Within HSE, the point defect Ir_Al in α-Al2O3 (charge -3, spin 1/2, about C1 symmetry, nucleus: Ir with 3 O at 1.98 to 2.25 Å, part of the defect and with the most spin) (remark: transition-metal guests' couplings missed their lab check; this charge is never the stable one; much of the isotropic part may be the PAW potential's error; the PAW potential made test molecules' isotropic parts too large; the orbital term is left out, and may be large; the isotropic part lacks core polarization; in a test radical the isotropic part was over 25% off the all-electron value) is found to have a smallest-magnitude principal component of the Ir-193 HFC tensor of 240 MHz, a principal value of A(¹⁹³Ir) of intermediate magnitude of 269 MHz and a largest-magnitude principal component of the Ir-193 HFC tensor of 299 MHz. The point defect Ir_Ga in monoclinic Ga2O3 (charge +1, spin 1/2, on the Ga site with 6 O at a mean 2.00 Å, about Cs symmetry, nucleus: Ir with 6 O at 1.95 to 2.04 Å, part of the defect and with the most spin) was studied in HSE (remark: transition-metal guests' couplings missed their lab check; much of the isotropic part may be the PAW potential's error; the PAW potential made test molecules' isotropic parts too large; the orbital term is left out, and may be large; the isotropic part lacks core polarization; in a test radical the isotropic part was over 25% off the all-electron value), where its smallest-magnitude principal component of the Ir-193 HFC tensor equals -41.0 MHz, its principal value of A(¹⁹³Ir) of intermediate magnitude equals -51.5 MHz and its largest-magnitude principal component of the Ir-193 HFC tensor equals -111 MHz.